Calculated properties

r2SCAN run on Ca2TiNi3As4 (space group P-4m2) finished: magnetic moment per atom = 0.0 μB/atom
r2SCAN run on orthorhombic NiRh6Ir5 (space group Cmmm) finished: magnetic moment per atom = 0.0 μB/atom
r²SCAN+rVV10 run on triclinic C18H28MnN6O2S2 (space group P-1) finished: magnetic moment per atom = 0.1 μB/atom
r²SCAN+rVV10 run on rhombohedral nickel thiophosphate (space group R-3) finished: magnetic moment per atom = 0.0 μB/atom
r2SCAN run on orthorhombic Y7Pd2Pt2 (space group Imm2) finished: magnetic moment per atom = 0.0 μB/atom
r2SCAN run on orthorhombic Hf5Co6Al (space group Immm) finished: magnetic moment per atom = 0.4 μB/atom
r²SCAN+rVV10 run on rhombohedral InTiTe2 (space group R3m) finished: magnetic moment per atom = 0.0 μB/atom
r2SCAN run on monoclinic Na2NpSnO6 (space group P21/c) finished: magnetic moment per atom = 0.0 μB/atom
r²SCAN+U+rVV10 run on monoclinic CuOsCl6 (space group C2/m) finished: magnetic moment per atom = 0.0 μB/atom
r²SCAN+U+rVV10 run on trigonal CaInVCl6 (space group P312) finished: magnetic moment per atom = 0.2 μB/atom
r2SCAN run on FeGaAl (space group Pmmm) finished: magnetic moment per atom = 0.0 μB/atom
r2SCAN run on monoclinic HfTi3Bi (space group C2/m) finished: magnetic moment per atom = 0.0 μB/atom
r²SCAN+U run on rhombohedral AgCu7F12 (space group R-3) finished: magnetic moment per atom = 0.2 μB/atom
r²SCAN+U+rVV10 run on monoclinic MnFe2Br8 (space group C2/m) finished: magnetic moment per atom = 0.0 μB/atom
r²SCAN+U run on orthorhombic FrCoO2 (space group Cmcm) finished: magnetic moment per atom = 0.0 μB/atom